Calculated properties

r2SCAN + T-matrix and Boltzmann transport run on indium gallium zinc oxide (R3m), arsenic on the zinc site, ordered model, charge +3, no free-carrier scattering, averaged over directions (remark: this method missed its lab check on dopants that give free carriers; the defect's scattering is probably a little low; the real, disordered material conducts heat much less well) finished: defect density threshold for 50% suppression of κ_ph at room temperature = 3.7e+20 per cm³
harmonic transition-state theory on optB88-vdW//rev-vdW-DF2 run on the reaction Ru(C6H6)(chd)* → Ru(cyclo[CCHCHCHCHCH])(chd)* + H* on Al-terminated RuAl(100) precovered with 1.2 chd per nm², 1.61 nm² cell, chd: 1,3-cyclohexadiene (remark: the same calculation in rev-vdW-DF2 missed its lab check on clean surfaces' barriers; the barrier may be too low, as DFT didn't follow the whole path; may be too fast, as any rise to the separated fragments isn't counted) finished: log10 of the rate constant of the forward reaction in s⁻¹ at 200 °C = 6.3, log10 of the rate constant of the forward reaction in s⁻¹ at 300 °C = 7.2, log10 of the rate constant of the forward reaction in s⁻¹ at 400 °C = 7.9
HSE06 on r2SCAN geometries run on amorphous In-Ga oxide (In:Ga = 1:5), O atom (bonded to 3 Ga; 3.60 Å from the defect) at an O vacancy holding one H (charge +1; as H on metal; the missing O was bonded to 1 In and 2 Ga; nearest metals Ga at 1.7 Å, Ga at 1.8 Å, In at 2.6 Å, Ga at 3.3 Å and In at 3.7 Å) (remark: such values missed their lab check; a learned potential made the glass) finished: ¹⁷O NMR quadrupolar coupling parameter C_Q = 5.68 MHz
one-shot HSE06 on r2SCAN+rVV10 orbitals and geometries run on unsupported (101) slab of rutile GeO2 (space group P42/mnm) containing 6 cation layers, 2×1 cell, with 2 HF taken up on each face per 46 Å² cell (remark: not checked against measurements; sensitive to the arrangement of H; the k-mesh can miss a band edge) finished: average bulk-based EA of the two surfaces = 5.36 eV
HSE06 run on O interstitial near the amorphous HfO2/amorphous In3GaZn2O8 interface, 4.3 Å into the amorphous In3GaZn2O8 from interface 2, bonded to 1 In + 2 O at charge +2, bonded to 3 In + 1 Zn at charge -2, Fermi level at the VBM of amorphous In3GaZn2O8, against O2 molecules (remark: one site in one model; its depth differs with its charge; not checked against measurements) finished: defect formation energy in charge state +1 = 0.85 eV
r2SCAN run on non-crystalline In-Zn oxide of metal composition In:Zn = 5:1, In atom (bonded to 5 O and 1 H; to 5 O without the defect; 2.26 Å from the defect) at interstitial H (charge -1; as H on metal; nearest metals Zn at 1.7 Å, In at 1.9 Å, In at 2.3 Å, In at 3.1 Å and In at 3.4 Å) (remark: such values missed their lab check, which had only other elements; a learned potential made the glass; usually not the lowest form at this charge) finished: ¹¹⁵In C_Q = 192 MHz, EFG tensor asymmetry = 0.27
HSE06 run on interstitial Cl in amorphous Ga-Zn oxide (Ga:Zn = 1:2), at a site where it rests at charge -1 as a chloride ion, with Cl bonded to Zn at 2.31 Å, Zn at 2.33 Å, Fermi level at the conduction band minimum, against ½Cl2 (remark: a learned potential made the glass; not checked against measurements; one site in one model; includes a lasting rearrangement of the glass) finished: formation energy in charge state -1 = -2.09 eV
PBEsol at r2SCAN's lattice run on HfZrO4 (Pc), C on O's site next to Ga on Hf's site, polar orthorhombic phase, Hf and Zr in alternate (001) planes, charge +3, at a 3-fold site of O, C1 symmetry (remark: the structure may be metastable in r2SCAN) finished: average distance between the defect C atom and 3 neighboring O atoms = 1.421 Å
binary-encounter-Bethe (BEB) theory on G0W0 levels//ωB97X-D3(BJ) run on gaseous In(CH2Ph)Cl2, name: (benzyl)dichloroindium (remark: not checked against measurements) finished: E(σ_max) for electron-impact ionization = 72 eV
ωB97X-D3(BJ) run on TS for gas-phase protolytic ligand exchange between TaI5 and (CH3)3CNH2 forming Ta((CH3)3CNH)I4 with release of HI, singlet path finished: r_Ta–I (breaking bond) = 3.13 Å, order of the breaking tantalum-iodine bond from Mayer analysis = 0.49, r_H–N (breaking bond) = 1.68 Å, order of the breaking hydrogen-nitrogen bond from Mayer analysis = 0.13, r(Ta–N) for the bond being formed = 2.03 Å, BO_Mayer(Ta–N) of the forming bond = 1.02
PBEsol ΔSCF on r2SCAN+rVV10 geometries run on clean m-HfO2(-111), O atom (in C3H9OSi; bonded to Si, and to Hf of the surface) of reacted SiMe3(OH) (split into C3H9OSi (on Hf) and H (on O)), coverage 0.76 per nm² (remark: not checked against measurements; other products may be lower) finished: core-level O 1s binding-energy shift (relative to O bonded to H and Si in gaseous SiMe3(OH)) = -2.81 eV
B3LYP-D4/C-PCM run on earliest transition state on the aqueous OH⁻ + N(CH3)4⁺ reaction path that cleaves the Si-N bond of the silicon nitride cluster Si(OH)2F-NHSiH3, 3 further explicit waters, etchant at 1 mol/L, its parts already together, associative path; at this point: Si-O forms and 2 H transfers finished: Si–N_LG distance (LG: leaving group) = 1.721 Å, modulus of the imaginary frequency ω_i = 142 cm⁻¹, bond-forming Si–O distance = 2.229 Å, angle between the incoming and leaving groups at the reaction center = 81 °